Calculated properties

When interstitial O near the interface of amorphous HfO2 on amorphous Al2O3 (1.7 Å into the amorphous Al2O3 from interface 1, bonded to 2 Al + 1 Hf at charge +2, bonded to 3 Al at charge -2) is calculated with HISS (remark: one site in one model; shallow levels aren't counted; includes a wider rearrangement of the stack; the defect moves or rebonds away from this site; its depth differs with its charge), the stable charge with the Fermi level at the VBM of amorphous HfO2 is 2 e and the stable charge with the Fermi level at the CBM of amorphous HfO2 is -2 e. We ran TASK on hydrogen interstitial near the heterointerface of an amorphous HfO2 film on amorphous SiO2 (1.8 Å into the amorphous HfO2 from interface 1, bonded to 1 O at charge +1, bonded to 2 Hf at charge -1) (remark: one site in one model; shallow levels aren't counted; its depth differs with its charge) and found that its stable charge with the Fermi level at the VBM of amorphous HfO2 is 1 e and its stable charge with the Fermi level at the CBM of amorphous HfO2 is -1 e.